Simulation summary

Cd2HgMgS4 (R3m)
functional: HSE06
remark: doubtful: it includes the strain energy of another functional's geometry
energy of formation: -0.8 eV/atom